DFT results

We ran SCAN on hexagonal AsAuC2Hf4 [P-6m2, #187] and found that its density of states within about 0.2 eV of the Fermi level is 0.400 states/eV per atom. When orthorhombic HfPt3Sn3Zr2 [Amm2, #38] is calculated with r2SCAN, the density of states within about 0.2 eV of the Fermi level is 0.484 states/eV per atom. When MgCdTe2 [P4/mmm] is calculated with r2SCAN, the density of states within about 0.2 eV of the Fermi level is 0.292 states/eV per atom and the mean Fermi velocity is 3.539 10⁵ m/s. We ran HSE06 on hexagonal HfN [P63/mmc, #194] (keeping the NbN lattice) and found that its density of states within about 0.2 eV of the Fermi level is 0.233 states/eV per atom and its mean Fermi velocity is 8.929 10⁵ m/s. When tetragonal AgAsCu2Te4 [I-42m, #121] (biaxially strained by -0.8% in the (001) plane) is calculated with optB88-vdW, the density of states within about 0.2 eV of the Fermi level is 0.299 states/eV per atom. We ran r2SCAN on tetragonal Cu4FeS4 [I-42m, #121] (1.5 GPa) and found that its density of states within about 0.2 eV of the Fermi level is 0.312 states/eV per atom, its spin polarisation near the Fermi level is 92.92 % and its largest spin moment on one atom is 3.251 μB. We ran SCAN on tetragonal CoCu2In [P4/mmm, #123] (remark: doubtful: the run may have ended in a false, metastable or unconverged electronic or spin state) and found that its density of states within about 0.2 eV of the Fermi level is 0.420 states/eV per atom and its mean Fermi velocity is 3.857 10⁵ m/s. We ran PBEsol on rhombohedral H6LaOs [R-3m, #166] (keeping the ThOsH6 lattice) and found that its density of states within about 0.2 eV of the Fermi level is 0.453 states/eV per atom and its spin polarisation near the Fermi level is -56.60 %. When tetragonal Hf2MgNSc [P4/mmm, #123] is calculated with optB88-vdW, the density of states within about 0.2 eV of the Fermi level is 0.470 states/eV per atom. We ran r²SCAN+D3(BJ)-ATM on monoclinic Cu2Na2Te4Zr [C2/m, #12] and found that its density of states within about 0.2 eV of the Fermi level is 0.114 states/eV per atom. We ran PBEsol on tetragonal Au2Cu2SbSn [I4mm, #107] (biaxially strained by +2% in the (001) plane) and found that its density of states within about 0.2 eV of the Fermi level is 0.291 states/eV per atom and its mean in-plane stress, positive in tension is 1.620 GPa. When monoclinic Ag3Al2AuLa2Mg2 [C2, #5] is calculated with TM, the density of states within about 0.2 eV of the Fermi level is 0.750 states/eV per atom. We ran OFR2 on hexagonal BCaPt3 [P-6m2, #187] and found that its density of states within about 0.2 eV of the Fermi level is 0.146 states/eV per atom. We ran r²SCAN+rVV10 on orthorhombic CoMgZr [Cmcm, #63] and found that its density of states within about 0.2 eV of the Fermi level is 0.619 states/eV per atom. When orthorhombic Rh5W3 [Amm2, #38] (1.5 GPa) is calculated with HSE06, the density of states within about 0.2 eV of the Fermi level is 0.580 states/eV per atom. When cubic AsCoPd [F-43m, #216] is calculated with PBEsol, the density of states within about 0.2 eV of the Fermi level is 0.816 states/eV per atom, the mean Fermi velocity is 3.089 10⁵ m/s, the shear modulus (Hill average) is 17.56 GPa, the Young's modulus (Hill average) is 51.00 GPa, the elastic constant C11 is 180.9 GPa and the elastic constant C12 is 175.2 GPa.